DFT results

At the r2SCAN level, WMoC [P3m1] (remark: without LO-TO splitting) shows a highest zone-center phonon of 613 cm-1.

At the MACE-MPA-0 (machine-learned potential) level, TiSiC2 [P-4m2, tetragonal] (remark: without LO-TO splitting) shows a highest zone-center phonon of 635 cm-1.

According to PBEsol, 15R-SiC (remark: without LO-TO splitting) has a highest zone-center phonon of 921 cm-1. When SiC (R3m) is measured, the highest zone-centre phonon is 965 cm⁻¹ (15R, Raman).

At the LDA level, NaGe2 [P-3m1] (remark: without LO-TO splitting) shows a highest zone-center phonon of 261 cm-1.

At the PET-OMAD-S (machine-learned potential) level, VZn3 [Pm-3m, cubic] (external pressure of 4 GPa) (remark: without LO-TO splitting) shows a highest zone-center phonon of 289 cm-1.

According to rev-vdW-DF2, hexagonal PdTe (remark: without LO-TO splitting) has a highest zone-center phonon of 165 cm-1.

At the SevenNet-0 (machine-learned potential) level, AuInSn [P4/nmm, tetragonal] (remark: without LO-TO splitting) shows a highest zone-center phonon of 111 cm-1.

At the SevenNet-l3i5 (machine-learned potential) level, LuAsO3 [R-3c, rhombohedral] (remark: without LO-TO splitting) shows a highest zone-center phonon of 522 cm-1.